Computed values

We ran r2SCAN+rVV10 on Ag2TiTe3 (C2/m) and found that its nearest neighbours (Ti–Te) is 2.67 Å and its nearest neighbours (Ag–Te) is 2.73 Å.

We ran r2SCAN on LaNiCuGa5 (Imm2) and found that its nearest neighbours (Ni–Ga) is 2.29 Å, its nearest neighbours (Cu–Ga) is 2.34 Å and its nearest neighbours (La–Cu) is 3.22 Å.

When C17H15BrO (P21) is calculated with r2SCAN+rVV10, the nearest neighbours (H–O) is 0.99 Å, the nearest neighbours (C–H) is 1.08 Å, the nearest neighbours (C–C) is 1.34 Å and the nearest neighbours (C–Br) is 1.90 Å.

We ran r2SCAN on Y2NiIr3Ga4 (P-4m2) and found that its nearest neighbours (Ir–Ga) is 2.43 Å, its nearest neighbours (Ni–Ga) is 2.43 Å and its nearest neighbours (Y–Ir) is 3.13 Å.

We ran r2SCAN on Na4LiIO6 (C2/m) and found that its nearest neighbours (I–O) is 1.87 Å, its nearest neighbours (Li–O) is 2.08 Å and its nearest neighbours (Na–O) is 2.28 Å.

We ran r2SCAN on Bi(SO4)F (Pnma) and found that its nearest neighbours (S–O) is 1.45 Å and its nearest neighbours (Bi–F) is 2.21 Å.

We ran r2SCAN+rVV10 on K3Pr2YS6 (C2/m) and found that its nearest neighbours (Y–S) is 2.78 Å, its nearest neighbours (Pr–S) is 2.87 Å and its nearest neighbours (K–S) is 3.17 Å.

We ran r2SCAN on Ca2Mg3Ir2Ga (Cm) and found that its nearest neighbours (Ir–Ga) is 2.55 Å, its nearest neighbours (Mg–Ir) is 2.64 Å and its nearest neighbours (Ca–Ir) is 2.93 Å.

We ran r2SCAN on Hf2Au6Ga (C2/m) and found that its nearest neighbours (Au–Ga) is 2.83 Å and its nearest neighbours (Hf–Au) is 2.85 Å.

We ran r2SCAN on BiTi4S8 (C2) and found that its nearest neighbours (Ti–S) is 2.40 Å and its nearest neighbours (Bi–S) is 2.68 Å.

When Al2Se2IBr (Cm) is calculated with r2SCAN+rVV10, the nearest neighbours (Al–Br) is 2.26 Å, the nearest neighbours (Al–Se) is 2.44 Å and the nearest neighbours (Al–I) is 2.47 Å.

We ran r2SCAN on YIr2B2C (I4/mmm) and found that its nearest neighbours (B–C) is 1.50 Å, its nearest neighbours (Ir–B) is 2.20 Å and its nearest neighbours (Y–C) is 2.67 Å.

We ran r2SCAN on Sc4PS2 (Cmcm) and found that its nearest neighbours (Sc–S) is 2.48 Å and its nearest neighbours (Sc–P) is 2.61 Å.

When Rb2CoV2O7 (P-421m) is calculated with r2SCAN+U, the nearest neighbours (V–O) is 1.65 Å, the nearest neighbours (Co–O) is 1.96 Å and the nearest neighbours (Rb–O) is 2.84 Å.

When SrCoAsO6 (P312) is calculated with r2SCAN+U, the nearest neighbours (As–O) is 1.82 Å, the nearest neighbours (Co–O) is 1.84 Å and the nearest neighbours (Sr–O) is 2.52 Å.

We ran r2SCAN on NbV2Al4 (I4/mmm) and found that its nearest neighbours (V–V) is 2.56 Å, its nearest neighbours (Al–Al) is 2.58 Å and its nearest neighbours (Nb–Al) is 2.76 Å.